Crystal; Symmetry; Case; Theory; Result
monoclinic La6SiC2I6; No. 12; -; HSE12; calculated band gap 1.1 eV
tetragonal YFeGa; No. 129; +2% biaxial strain in the (110) plane, other dimensions held; r²SCAN; "reflectance at 589 nm 46.27 %; refractive index at 589 nm 2.599; extinction coefficient at 589 nm 2.529; refractive index at 193 nm 1.494; extinction coefficient at 193 nm 1.856"
rhombohedral SrAsH; No. 160; +0.75% biaxial strain in the (0001) plane; r²SCAN+rVV10; "hole mass (harmonic mean over directions) 0.285 m_e; median energy of the optical transitions 4.532 eV; energy relative to the unstrained cell 0.532 meV/atom; mean in-plane stress, positive in tension 0.558 GPa"
tetragonal Ta2AuNiCu2In2; No. 115; -; r²SCAN; bulk modulus 168 GPa